CaAg4P2 (Cmmm) by HISS => electronic density of states near the Fermi level (within about 0.2 eV) 0.175 states/eV per atom
Pd5SiP (P4/mmm), fixed Ni5SiP cell by LDA => electronic density of states near the Fermi level (within about 0.2 eV) 0.310 states/eV per atom
Si3C (R-3m) by HSE06 => electronic density of states near the Fermi level (within about 0.2 eV) 0.092 states/eV per atom
Sc2Pd2CuAu (Amm2) by r²SCAN+SOC => electronic density of states near the Fermi level (within about 0.2 eV) 0.559 states/eV per atom
La2Rh4NiPtB2 (I4/mmm) by WC => electronic density of states near the Fermi level (within about 0.2 eV) 0.140 states/eV per atom
TaWAu8 (Cmmm) by LDA => electronic density of states near the Fermi level (within about 0.2 eV) 0.448 states/eV per atom
D03 Fe3Si, -1.6% [001] uniaxial strain by LDA+SOC => electronic density of states near the Fermi level (within about 0.2 eV) 0.989 states/eV per atom, highest spin magnetic moment among all atomic sites 2.422 Bohr magnetons, max. abs. orbital moment on a single atom 0.051 Bohr magnetons; vs expt.: unstrained Fe3Si (DO3, Fm-3m): ordered moment 2.2 μB (for Fe, Fe [B] site, 8 Fe neighbours)
Cu3AsS4 (P-43m), +1.6% biaxial strain in the (001) plane by r2SCAN => electronic density of states near the Fermi level (within about 0.2 eV) 0.294 states/eV per atom, strain energy per atom 2.591 meV per atom, half-trace of the in-plane stress tensor (compression negative) 1.367 GPa
Ta2AlCo5 (C222), +2.4% strain along [100], no Poisson relaxation by LDA => electronic density of states near the Fermi level (within about 0.2 eV) 1.025 states/eV per atom, spin polarization P close to the Fermi level -27.32 %, highest spin magnetic moment among all atomic sites 0.887 Bohr magnetons
Y2SiS (I41/amd) by WC => electronic density of states near the Fermi level (within about 0.2 eV) 0.226 states/eV per atom
Cd2Ge (Fm-3m) by HSE06 => electronic density of states near the Fermi level (within about 0.2 eV) 0.188 states/eV per atom, average electron speed at the Fermi level 9.985 10⁵ m/s, GH 17.53 GPa, E_VRH 47.28 GPa, elastic constant C11 71.97 GPa, elastic constant C12 42.01 GPa
Y2AlSi2 (Immm), -1% biaxial strain parallel to (001) by LDA => electronic density of states near the Fermi level (within about 0.2 eV) 0.481 states/eV per atom, strain energy per atom 2.321 meV per atom, half-trace of the in-plane stress tensor (compression negative) -1.982 GPa
CaZrCu2 (P4/mmm) by r2SCAN => electronic density of states near the Fermi level (within about 0.2 eV) 0.875 states/eV per atom, direction-averaged Drude plasma frequency 4.141 eV, ab-plane unscreened plasma frequency 4.813 eV, mean ρ0 × λ over crystal directions 12.69 10⁻¹⁶ Ω m², basal-plane ρλ 9.609 10⁻¹⁶ Ω m², c-axis resistivity–mean free path product 35.32 10⁻¹⁶ Ω m²
γ′-TaCo3 by WC => electronic density of states near the Fermi level (within about 0.2 eV) 0.952 states/eV per atom, average electron speed at the Fermi level 2.616 10⁵ m/s
LaPtPdIn (R3m) by HSE06 => electronic density of states near the Fermi level (within about 0.2 eV) 0.482 states/eV per atom, average electron speed at the Fermi level 6.329 10⁵ m/s
WRuNi2 (P4/mmm) by LAK => electronic density of states near the Fermi level (within about 0.2 eV) 0.691 states/eV per atom, relative total energy (I-4m2 phase taken as zero) 32.52 meV per atom
GeP (P-6m2) by MS-B86bl => electronic density of states near the Fermi level (within about 0.2 eV) 0.404 states/eV per atom, average electron speed at the Fermi level 11.10 10⁵ m/s
CaLa2Ru (P4/mmm) by LDA => electronic density of states near the Fermi level (within about 0.2 eV) 1.183 states/eV per atom
CaRhCoP2 (I-4m2) by MS-PBEl => electronic density of states near the Fermi level (within about 0.2 eV) 0.449 states/eV per atom, spin polarization P close to the Fermi level 32.42 %, highest spin magnetic moment among all atomic sites 0.980 Bohr magnetons
NiAs-type ScTe (P63/mmc), +1% uniaxial strain along [1-100] by AM05 => electronic density of states near the Fermi level (within about 0.2 eV) 0.855 states/eV per atom
VNiSi (C2/m) by HSE06 => electronic density of states near the Fermi level (within about 0.2 eV) 0.436 states/eV per atom
Mg2Co3Ga (R-3m), (0001) plane strained biaxially by +2%, remaining dimensions unchanged by LDA (VWN) => electronic density of states near the Fermi level (within about 0.2 eV) 1.069 states/eV per atom, spin polarization P close to the Fermi level -58.88 %, highest spin magnetic moment among all atomic sites 1.235 Bohr magnetons
TaRu3 (I4/mmm) by optB86b-vdW => electronic density of states near the Fermi level (within about 0.2 eV) 1.042 states/eV per atom, average electron speed at the Fermi level 4.467 10⁵ m/s
NbW (Pm-3m) by r²SCAN+D3(BJ) => electronic density of states near the Fermi level (within about 0.2 eV) 0.613 states/eV per atom, average electron speed at the Fermi level 7.943 10⁵ m/s, direction-averaged Drude plasma frequency 8.368 eV, mean ρ0 × λ over crystal directions 6.740 10⁻¹⁶ Ω m², relative total energy (Cmmm phase taken as zero) 6.37 meV per atom
InBSb2 (P-4m2), -1% [100] uniaxial strain by PBEsol => electronic density of states near the Fermi level (within about 0.2 eV) 0.150 states/eV per atom, strain energy per atom 0.356 meV per atom, applied uniaxial stress (σ > 0 for tension) -0.463 GPa
MgYAl4 (Immm) by rVV10 => electronic density of states near the Fermi level (within about 0.2 eV) 0.365 states/eV per atom
CrZnSn2O6 (R3) by r2SCAN => electronic density of states near the Fermi level (within about 0.2 eV) 0.173 states/eV per atom, spin polarization P close to the Fermi level 64.71 %, highest spin magnetic moment among all atomic sites 2.987 Bohr magnetons
Cu7Ag (Fm-3m) by rev-vdW-DF2 => electronic density of states near the Fermi level (within about 0.2 eV) 0.312 states/eV per atom
W2MoSiC4 (P3m1) by AM05 => electronic density of states near the Fermi level (within about 0.2 eV) 0.479 states/eV per atom
MoAlB4 (Immm) by LDA => electronic density of states near the Fermi level (within about 0.2 eV) 0.306 states/eV per atom
ScV3O6 (R3) by PBEsol+SOC => electronic density of states near the Fermi level (within about 0.2 eV) 0.709 states/eV per atom, highest spin magnetic moment among all atomic sites 1.879 Bohr magnetons, max. abs. orbital moment on a single atom 0.045 Bohr magnetons
LaYSiSe (R3m), fixed LaYGeSe cell by OFR2 => electronic density of states near the Fermi level (within about 0.2 eV) 0.263 states/eV per atom, average electron speed at the Fermi level 3.592 10⁵ m/s